Calculated properties

At the transition-state theory on rev-vdW-DF2//r2SCAN+rVV10 level, the reaction MoF6 → MoF5* + F* at a full inhibitor layer of pyridine (bound by pyridine → C5H4N* + ½ H2; 4.5 per nm²) on bare TiN(100) (1.78 nm² cell, gas at 10 Pa) (remark: not checked against measurements; each molecule is taken to wait as the bound ion; from a constrained structure, not a true saddle; the top may be a constrained point on the way into the layer; with estimated vibrations) shows a base-10 logarithm of the reverse rate coefficient in s⁻¹ at 400 °C of 7.3.
At the transition-state theory on HSE06-D3(BJ)//r2SCAN+rVV10 level, the reaction O-H* + Hf(MeCp)2Me(OMe) → O-Hf(MeCp)2Me* + MeOH (Hf(MeCp)2Me(OMe) = methoxo(methyl)bis(methylcyclopentadienyl)hafnium) at a full inhibitor layer of bis(dimethylamino)dimethylsilane (bound by SiMe2(NMe2)2 + H* → SiC4H12N* + C2H7N; 1.7 per nm²), less one molecule per cell, on amorphous HfO2 surface bearing 6.7 OH groups per nm² (lateral cell area 1.19 nm², under 10 Pa of gas) (remark: not checked against measurements; a spectator ligand has slipped on or left its metal; one patch of a glass that a learned potential made; with estimated vibrations) shows a base-10 logarithm of the reverse rate coefficient in s⁻¹ at 250 °C of 9.1.
According to transition-state theory on ωB97M-V//r2SCAN+rVV10, the reaction OH* + triazole → C2H2N3* + H2O (triazole = 1,2,4-triazole) on amorphous Al2O3 surface bearing 7.2 OH groups per nm² (lateral cell area 1.11 nm², under 10 Pa of gas) (remark: r2SCAN+rVV10 missed its lab check on sticking probabilities; a lower path may exist; one patch of a glass that a learned potential made; other bonds change too; the slab has a lower form) has a base-10 logarithm of the reverse rate coefficient in s⁻¹ at 250 °C of 11.3 and a log10 of the reactive sticking coefficient at 250 °C of -1.9.
At the transition-state theory on optB88-vdW//r2SCAN+rVV10 level, the reaction [C2H5O]* + HfCl4 → Cl* + [C2H5O]HfCl3* at a full inhibitor layer of ethanol (bound by EtOH + OH* → C2H5O* + H2O; 4.5 per nm²) on hydroxylated m-ZrO2(-111) slab carrying 4.5 bridging OH per nm² (lateral cell area 1.33 nm², under 10 Pa of gas) (remark: not checked against measurements; from a constrained structure, not a true saddle; in the adsorbed product the ligand only bridges to the surface; other bonds change too; with estimated vibrations) shows a base-10 logarithm of the reverse rate coefficient in s⁻¹ at 250 °C of -4.8.
At the transition-state theory on rev-vdW-DF2//r2SCAN+rVV10 level, the reaction AlMe3 → C3H8Al* + H* (by C-H scission; AlMe3 = trimethylaluminium) on clean (0001) surface of ruthenium (lateral cell area 1.01 nm², under 10 Pa of gas) (remark: this method missed its lab check on sticking probabilities; a lower path may exist; other bonds change too; with estimated vibrations) shows a base-10 logarithm of the reverse rate coefficient in s⁻¹ at 250 °C of -0.3.
At the transition-state theory on r2SCAN+rVV10 level, the reaction Hf(NMe2)4 → C8H23HfN4* + H* (by C-H scission; Hf(NMe2)4 = tetrakis(dimethylamido)hafnium) at a full inhibitor layer of C6H6 (bound by C6H6 → C6H5* + ½ H2; 2.7 per nm²) on clean (110) surface of tungsten (lateral cell area 1.48 nm², under 10 Pa of gas) (remark: not checked against measurements; a product has no bond to the surface, and might desorb; with estimated vibrations) shows a base-10 logarithm of the reverse rate coefficient in s⁻¹ at 250 °C of 7.4.
According to transition-state theory on rev-vdW-DF2//r2SCAN+rVV10, the reaction HfCl4 → HfCl3* + Cl* on wurtzite CoO(0001) with 5.7 bridging OH per nm² (a model of native cobalt oxide) (lateral cell area 1.40 nm², under 10 Pa of gas) (remark: this method missed its lab check on sticking probabilities; this method nearly closes the oxide's gap) has a base-10 logarithm of the reverse rate coefficient in s⁻¹ at 250 °C of 5.0 and a log10 of the reactive sticking coefficient at 250 °C of 0.0.
At the transition-state theory on r2SCAN+rVV10 level, the reaction MoCl5 → MoCl4* + Cl* at a full inhibitor layer of acetylacetone (enol) (bound by Hacac → C5H7O2* + H*; 2.6 per nm²) on clean (001) surface of C54-type TiSi2 (lateral cell area 1.57 nm², under 10 Pa of gas) (remark: not checked against measurements; an unconfirmed saddle; each molecule is taken to wait as the bound ion; other bonds change too; the inhibitors move aside, over an unknown barrier; the slab has a lower form; with estimated vibrations) shows a base-10 logarithm of the reverse rate coefficient in s⁻¹ at 400 °C of 10.0.
At the transition-state theory on HSE06-D3(BJ)//r2SCAN+rVV10 level, the reaction BuNH2 → C4H11N* (in which the surface's N-Si bond parts; BuNH2 = butylamine) on non-crystalline Si3N4 with 4.3 surface NH2 and 4.3 surface NH per square nanometer (lateral cell area 1.16 nm², under 10 Pa of gas) (remark: r2SCAN+rVV10 missed its lab check on sticking probabilities; its edge-sharing tetrahedra may be unusually reactive; one patch of a glass that a learned potential made; other bonds change too; the slab has a lower form) shows a base-10 logarithm of the reverse rate coefficient in s⁻¹ at 250 °C of -1.1.
At the transition-state theory on r2SCAN+rVV10 level, the reaction Mo(cht)(CO)3 → Mo(cht)(CO)2* + CO* (Mo(cht)(CO)3 = tricarbonyl(cycloheptatriene)molybdenum) at a full inhibitor layer of pyridine (bound by pyridine → C5H4N* + ½ H2; 4.6 per nm²), less one molecule per cell, on clean (110) surface of molybdenum (lateral cell area 1.54 nm², under 10 Pa of gas) (remark: not checked against measurements; a spectator ligand has slipped on or left its metal; from a constrained structure, not a true saddle; the inhibitors move aside, over an unknown barrier; the top may be a constrained point on the way into the layer; with estimated vibrations) shows a base-10 logarithm of the reverse rate coefficient in s⁻¹ at 250 °C of -10.4.
According to transition-state theory on HSE06-D3(BJ)//r2SCAN+rVV10, the reaction RuO4 → RuO4 (which only trades O with the surface, and is left with no bond to it) on non-crystalline SiO2 with an areal fluorine density of 4.1 atoms nm⁻² (lateral cell area 1.45 nm², under 10 Pa of gas) (remark: r2SCAN+rVV10 missed its lab check on sticking probabilities; a product has no bond to the surface, and might desorb; one patch of a glass that a learned potential made; other bonds change too; the slab has a lower form; with estimated vibrations) has a base-10 logarithm of the reverse rate coefficient in s⁻¹ at 250 °C of -10.8.
At the transition-state theory on rev-vdW-DF2//r2SCAN+rVV10 level, the reaction N-H* + HfCpCl3 → N-Hf(C5H5)Cl2* + HCl (HfCpCl3 = trichloro(cyclopentadienyl)hafnium) on AlN(0001), with NH2 on three in four of the top Al atoms and NH3 on the rest (1.00 nm² cell, gas at 10 Pa) (remark: this method missed its lab check on sticking probabilities; the adsorbed by-product has given its proton to another atom; the polar slab has an unscreened field) shows a base-10 logarithm of the reverse rate coefficient in s⁻¹ at 250 °C of 9.3.